Computed values

crystal; system; functional; result
free pair of neutral boron and carbon atoms; putative electronic ground state; scalar-relativistic r²SCAN; "HOMO eigenvalue at an interatomic distance of 0.05 Å -2.90 eV; HOMO eigenvalue at an interatomic distance of 0.07 Å -2.80 eV; HOMO eigenvalue at an interatomic distance of 0.1 Å -2.68 eV; HOMO eigenvalue at an interatomic distance of 0.125 Å -2.54 eV; HOMO eigenvalue at an interatomic distance of 0.15 Å -2.12 eV; HOMO eigenvalue at an interatomic distance of 0.2 Å -2.53 eV"
free pair of neutral argon and potassium atoms; putative electronic ground state; scalar-relativistic r²SCAN; "HOMO eigenvalue at an interatomic distance of 1.6 Å -2.45 eV; HOMO eigenvalue at an interatomic distance of 1.8 Å -2.39 eV; HOMO eigenvalue at an interatomic distance of 2 Å -2.37 eV; HOMO eigenvalue at an interatomic distance of 2.2 Å -2.36 eV; HOMO eigenvalue at an interatomic distance of 2.4 Å -2.36 eV; HOMO eigenvalue at an interatomic distance of 2.6 Å -2.37 eV"